First-principles data

Calculations on manganese disulfide (MnS2) (Pnnm) with DFT-r2SCAN yield an energy of formation of -0.62 eV per atom. Measurements on MnS2 (hauserite, Pa-3) find a formation enthalpy of -223.8 kJ/mol (298.15 K).

With r2SCAN with HSE06 band edges, we obtain for a F_O center in Y2MoO12Se3 (P-1) (2i site, fractional coordinates 0.08, 0.6, 0.38, growth regime where this defect forms most readily) a formation energy with Fermi level at valence band top (charge +1) of -1.57 eV, a formation energy with Fermi level at valence band top (charge 0) of 1.44 eV and a formation energy with Fermi level at valence band top (charge -1) of 4.81 eV.